1. HfZrN2 (P63/mmc): PET-MAD-S 1.6 (machine-learned potential) K0 217 GPa
2. Li2TlAs (Fm-3m): MACE-MPA-0 (machine-learned potential) K0 41 GPa
3. CoRhAs2 (Pmn21): PET-OMat-S (machine-learned potential) K0 148 GPa
4. CaYAu2Ge2 (P-3m1): GGA-PBEsol K0 75 GPa
5. NaGaP2Se3S3 (P1): rVV10 K0 26 GPa
6. Te4AsP3I4 (P3m1): PET-OMat-S+D3(BJ) (machine-learned potential) K0 27 GPa
7. Ba2Sr2Ti2Se7S (P1): GGA-PBEsol K0 32 GPa
8. Cs5CuO2Te (P4/mmm): GAM K0 16 GPa
9. Cu2GeS2Te (Imm2): PBEsol+D3(BJ) K0 77 GPa
10. RbNa2TeH (P4/mmm): MACE-MPA-0 (machine-learned potential) K0 24 GPa
11. CrSnO2 (P63/mmc): HSE K0 152 GPa
12. Mg2ZnHgS4 (P-42m): PET-OMat-S (machine-learned potential) K0 57 GPa